Calculated properties

Measurements on Co2GeO4 (Fd-3m) find a bulk modulus of 192 GPa. With r2SCAN+U, we obtain for Co2GeO4 (R-3m) a wavenumber shift per unit pressure of the highest-lying mode of 5.0 cm-1/GPa, a Gruneisen parameter of the highest phonon mode of 1.32, a minimum Grüneisen coefficient of vibrational modes with wavenumbers of at least 50 cm-1 of 0.06 and an elastic bulk modulus of 196 GPa.
With r2SCAN, we obtain for Yb2O2(CN2) (P-3m1) (remark: without LO-TO splitting) a highest-frequency Γ mode without LO–TO splitting of 2126 cm-1.